Task: estimate the transition-state theory on rev-vdW-DF2//r²SCAN+rVV10 result for the reaction WCl5 → WCl4* + Cl* on amorphous HfO2 surface bearing 6.7 OH groups per nm² (1.19 nm² cell, gas at 10 Pa) (remark: this method missed its lab check on sticking probabilities; a higher saddle may lie on the way; one patch of a glass that a learned potential made; other bonds change too).
Answer: decadic logarithm of the reverse reaction rate constant, k in s⁻¹, at 250 °C 4.3

Q: What does transition-state theory on optB88-vdW//r²SCAN+rVV10 give for the reaction Hf(NO3)4 → HfN4O12* (with its ring open) at a full inhibitor layer of aniline (bound by aniline → C6H6N* + ½ H2; 2.0 per nm²) on bare W(110) (1.48 nm² cell, gas at 10 Pa) (remark: not checked against measurements; from a constrained structure, not a true saddle; other bonds change too; with estimated vibrations)?
A: The decadic logarithm of the reverse reaction rate constant, k in s⁻¹, at 250 °C is -45.3.

Q: What does transition-state theory on r²SCAN+rVV10 give for the reaction N-H* + MoCl5 → N-MoCl4* + HCl on TiN(111), with a full layer of NH in the places of the next N (0.93 nm² cell, gas at 10 Pa) (remark: this method missed its lab check on sticking probabilities; a lower path may exist)?
A: The decadic logarithm of the reverse reaction rate constant, k in s⁻¹, at 250 °C is 10.9 and the log10 of the reactive sticking probability at 250 °C is 0.0.

Q: What does transition-state theory on optB88-vdW//r²SCAN+rVV10 give for the reaction HfCl4 → HfCl3* + Cl* at a full inhibitor layer of pyridine (bound by pyridine → C5H4N* + ½ H2; 4.6 per nm²) on Mo(110) (clean surface) (1.54 nm² cell, gas at 10 Pa) (remark: not checked against measurements; other bonds change too; with estimated vibrations)?
A: The decadic logarithm of the reverse reaction rate constant, k in s⁻¹, at 250 °C is 3.4.

Q: What does transition-state theory on optB88-vdW//r²SCAN+rVV10 give for the reaction [C2H5O]* + HfCl4 → Cl* + [C2H5O]HfCl3* at a full inhibitor layer of ethanol (bound by EtOH → C2H5O* + ½ H2; 5.7 per nm²), less one molecule per cell, on bare Ru(0001) (1.57 nm² cell, gas at 10 Pa) (remark: not checked against measurements; an unconfirmed saddle; with estimated vibrations)?
A: The decadic logarithm of the reverse reaction rate constant, k in s⁻¹, at 250 °C is 11.2 and the log10 of the reactive sticking probability at 250 °C is 0.0.

Q: What does transition-state theory on rev-vdW-DF2//r²SCAN+rVV10 give for the reaction O-H* + Hf(NMe2)4 → O-Hf(NMe2)3* + HNMe2 (Hf(NMe2)4 = tetrakis(dimethylamido)hafnium) at a full inhibitor layer of (3-aminopropyl)triethoxysilane (bound by APTES + H* → SiC7H18NO2* + C2H6O; 1.4 per nm²), less one molecule per cell, on amorphous SiO2 surface bearing 4.1 OH groups per nm² (1.45 nm² cell, gas at 10 Pa) (remark: not checked against measurements; from a constrained structure, not a true saddle; one patch of a glass that a learned potential made; the slab has a lower form; with estimated vibrations)?
A: The decadic logarithm of the reverse reaction rate constant, k in s⁻¹, at 250 °C is 3.6 and the log10 of the reactive sticking probability at 250 °C is -0.9.

Q: What does transition-state theory on ωB97M-V//r²SCAN+rVV10 give for the reaction O-H* + Hf(NO3)4 → O-Hf(NO3)3* + HNO3 on amorphous Al2O3 surface bearing 7.2 OH groups per nm² (1.11 nm² cell, gas at 10 Pa) (remark: r2SCAN+rVV10 missed its lab check on sticking probabilities; one patch of a glass that a learned potential made; other bonds change too; the slab has a lower form)?
A: The decadic logarithm of the reverse reaction rate constant, k in s⁻¹, at 250 °C is 10.8 and the log10 of the reactive sticking probability at 250 °C is 0.0.

Q: What does transition-state theory on rev-vdW-DF2//r²SCAN+rVV10 give for the reaction Hf(NEtMe)4 → Hf(NEtMe)3* + NEtMe* (Hf(NEtMe)4 = tetrakis(ethylmethylamido)hafnium) at a full inhibitor layer of acetylacetone (enol) (bound by Hacac → C5H7O2* + ½ H2; 2.7 per nm²) on Cu(111) (clean surface) (1.48 nm² cell, gas at 10 Pa) (remark: not checked against measurements; a product has no bond to the surface, and might desorb; from a constrained structure, not a true saddle; includes a rearrangement of the surface; the inhibitors move aside, over an unknown barrier; the top may be a constrained point on the way into the layer; with estimated vibrations)?
A: The decadic logarithm of the reverse reaction rate constant, k in s⁻¹, at 250 °C is -3.0.

Task: estimate the transition-state theory on optB88-vdW//r²SCAN+rVV10 result for the reaction N-H* + Mo(NtBu)2(NMe2)2 → N-Mo(NtBu)2(NMe2)* + HNMe2 (Mo(NtBu)2(NMe2)2 = bis(tert-butylimido)bis(dimethylamido)molybdenum) at a full inhibitor layer of acetic acid (bound by AcOH + NH2* → C2H3O2* + NH3; 4.3 per nm²) on amorphous Si3N4 with 4.3 NH2 and 4.3 NH per nm² (1.16 nm² cell, gas at 10 Pa) (remark: not checked against measurements; an unconfirmed saddle; its edge-sharing tetrahedra may be unusually reactive; one patch of a glass that a learned potential made; the slab has a lower form; with estimated vibrations).
Answer: decadic logarithm of the reverse reaction rate constant, k in s⁻¹, at 250 °C 12.6 and log10 of the reactive sticking probability at 250 °C -18.6